Calculated properties

Formula	Symmetry	System	Method	Remark	Result
LaTlS<sub>2</sub>	R-3m	-	vdW-DF3-opt1	-	theoretical band gap 1.9 eV
FrKBr<sub>2</sub>	R-3m	in the FrKI<sub>2</sub> lattice	vdW-DF2	-	lowest ω<sub>opt</sub>(Γ) (< 0 if imaginary) 36.08 cm-1
hcp cadmium metal	-	-	MACE-MPA-0 (machine-learned potential)	without LO-TO splitting	top zone-centre optical mode 85 cm-1
Ti<sub>2</sub>PtPdGa<sub>2</sub>	P-6m2	-	HSE06 hybrid DFT	-	enthalpy of formation -0.8 eV per atom
Mo<sub>5</sub>Nb<sub>3</sub>	P4/mmm	-	DFT (PBEsol)	-	average DOS within approximately ±0.2 eV of the Fermi level 0.487 states/eV per atom; G<sub>VRH</sub> 102.8 GPa; Hill Young's modulus E<sub>H</sub> 270.4 GPa; elastic constant C<sub>11</sub> 439.5 GPa; elastic constant C<sub>12</sub> 143.0 GPa; elastic constant C<sub>13</sub> 152.9 GPa
Ti<sub>2</sub>W<sub>3</sub>C<sub>2</sub>N<sub>3</sub>	P-6m2	-	r2SCAN meta-GGA	-	average DOS within approximately ±0.2 eV of the Fermi level 0.517 states/eV per atom
In<sub>5</sub>N<sub>3</sub>As<sub>2</sub>	R-3m	-	DFT-LDA	-	average DOS within approximately ±0.2 eV of the Fermi level 0.274 states/eV per atom
Ra2AuInO4	P4/mmm	+1.5% biaxial strain in the (110) plane, other dimensions held	HSE06 hybrid DFT	-	theoretical minimum vertical band gap 2.655 eV; strain energy E<sub>s</sub> 5.467 meV per atom; mean in-plane stress (negative in compression) 2.971 GPa
γ-TiCu	-	(110)-plane biaxial strain: -3%	DFT (PBEsol)	-	theoretical band gap 0.0 eV
Cd3In3P3Se2S	Cm	-	r2SCAN meta-GGA	without LO-TO splitting	top zone-centre optical mode 342 cm-1
InAl<sub>3</sub>N<sub>2</sub>Sb<sub>2</sub>	Cm	-	optB88-vdW	-	average DOS within approximately ±0.2 eV of the Fermi level 0.227 states/eV per atom
VTl<sub>2</sub>F<sub>4</sub>	I4/mmm	(001)-plane biaxial strain: +1.6%	DFT (PBEsol)	-	net magnetization 0.4 μB/atom
Ca6S5Se	C2/m	-3% uniaxial strain along [100]	r2SCAN meta-GGA	-	longest Ca–X distance (X = first-shell neighbor) 2.909 Å; ⟨ε<sub>⊥</sub>⟩ 0.746 %
L12 titanium trialuminide	-	-	r2SCAN meta-GGA	-	lowest ω<sub>opt</sub>(Γ) (< 0 if imaginary) 271.4 cm-1; electron-phonon coupling strength λ 0.328; electron MFP at 300 K 9.355 nm
Y<sub>2</sub>Rh<sub>3</sub>Si	R-3m	-	PET-OMat-S (machine-learned potential)	-	G<sub>VRH</sub> 55.01 GPa; Hill Young's modulus E<sub>H</sub> 145.6 GPa; elastic constant C<sub>11</sub> 232.9 GPa; elastic constant C<sub>12</sub> 75.10 GPa; elastic constant C<sub>13</sub> 90.08 GPa; elastic constant C<sub>33</sub> 265.2 GPa
In<sub>5</sub>As<sub>4</sub>Sb	Imm2	-	PET-OMAD-S (machine-learned potential)	-	lowest ω<sub>opt</sub>(Γ) (< 0 if imaginary) 38.92 cm-1; orientation-averaged phonon thermal conductivity at 300 K 9.402 W m⁻¹ K⁻¹; directionally averaged lattice thermal conductivity at 300 K without isotope scattering 9.418 W m⁻¹ K⁻¹
Al5P2As3	C2	-	M06-SX	-	theoretical minimum vertical band gap 2.590 eV
LiThNS	R-3m	-	DFT (PBEsol)	-	θ<sub>D</sub> from the mean sound velocity 348.1 K
TaCrIr<sub>10</sub>	C2/m	-	DFT (PBEsol)	-	enthalpy of formation -0.3 eV per atom
MgTiCuPt	I-4m2	in the MgTiIrPt lattice	DFT-LDA	-	average DOS within approximately ±0.2 eV of the Fermi level 0.776 states/eV per atom; mean Fermi velocity ⟨v<sub>F</sub>⟩ 2.784 10⁵ m/s
Ba<sub>3</sub>Al<sub>2</sub>WO<sub>9</sub>	P-3m1	-	PET-OMat-S+D3(BJ) (machine-learned potential)	-	bulk elastic modulus 141 GPa
Sr<sub>3</sub>Cu<sub>2</sub>Mg<sub>2</sub>P<sub>4</sub>	P-3m1	-	DFT (PBEsol)	doubtful: the gap is so narrow that the bands may be inverted	electron band mass 0.59 m_0
NiRhAl<sub>3</sub>	Cmcm	-	MACE-MPA-0 (machine-learned potential)	-	cell volume per atom 13 Å^3/atom
AgGa<sub>3</sub>	P4/mmm	-	HSE06 hybrid DFT	-	average DOS within approximately ±0.2 eV of the Fermi level 0.294 states/eV per atom; G<sub>VRH</sub> 11.45 GPa; Hill Young's modulus E<sub>H</sub> 32.42 GPa; elastic constant C<sub>11</sub> 101.7 GPa; elastic constant C<sub>12</sub> 36.65 GPa; elastic constant C<sub>13</sub> 47.34 GPa